Calculated properties

At the ωB97M-V//r2SCAN+rVV10 with a CCSD(T) cluster correction level, the reaction H* + H* → H2(g) (recombinative desorption; both atoms leave one Si atom) with both atoms from the first of two neighbouring top atoms that aren't dimerised (SiH-H and SiH-H) on strained Si(001)-2x1:H (−1.5% in-plane, negative for compression) (2.29 nm² supercell) (remark: r2SCAN+rVV10 missed its lab check on barriers; a higher saddle may lie on the way; includes a rearrangement after desorption) shows an overall activation energy, largest rise from any state to a later one, with desorption included of 2.12 eV.